Simulation summary

crystal & symmetry & method & remark & result \\
\hline
monoclinic Fr₂Np₂O₇ & C2/m & r2SCAN+U & - & Np 6d orbital occupancy per atom 1.7; centre of gravity of the occupied Np 6d states with respect to the top of the valence band -3.25 eV; Np 5f orbital occupancy per atom 3.6; centre of gravity of the occupied Np 5f states with respect to the top of the valence band -1.54 eV; O 2p orbital occupancy per atom 4.5; centre of gravity of the occupied O 2p states with respect to the top of the valence band -2.34 eV \\
monoclinic CsK₃U₂Te₆ & C2/m & r2SCAN+rVV10 & - & electronic density of states at the Fermi level N(EF) 0.18 per eV per atom \\
cubic Ta₂MnFe & Fm3̄m & r2SCAN + SOC & - & MCA constant 3.64 MJ/m³; E_MCA 1.3 meV per magnetic atom \\
monoclinic nickel pyrovanadate & P2₁/c & r2SCAN+U shifted to the HSE06 gap & - & direct absorption onset at α = 1 μm⁻¹ 3.93 eV; calculated absorption onset relative to the band gap 0.09 eV; direct absorption onset at α = 10 μm⁻¹ 4.13 eV; direct optical absorption coefficient α at λ = 589 nm 0.00 per μm; limiting efficiency of a 0.5-micrometre-thick solar cell based on the direct absorption spectrum 0.1 % \\
rhombohedral Sc₂HfZr & R3m & r²SCAN & - & Sc 3d projected DOS at the Fermi level (states/eV per Sc atom) 0.77; Hf 5d projected DOS at the Fermi level (states/eV per Hf atom) 0.98; Zr 4d projected DOS at the Fermi level (states/eV per Zr atom) 1.34 \\
monoclinic Rb₂Er₂TeS₆ & C2/m & r2SCAN+rVV10 & 4f levels left out & energy above hull (E_hull) 13 meV atom⁻¹; density 4.41 g cm⁻³ \\
triclinic C₂₂H₂₄N₄O₁₀ & P1̄ & r2SCAN+rVV10 & - & shortest H–O distance 0.99 Å; shortest C–H distance 1.08 Å; shortest C–O distance 1.22 Å; shortest N–N distance 1.26 Å; shortest C–N distance 1.32 Å; shortest C–C distance 1.39 Å \\
tetragonal YIr₂Al₂ & I4/mmm & r²SCAN & - & interband ε2 at 3 eV 14; interband ε2 at 5 eV 6.9 \\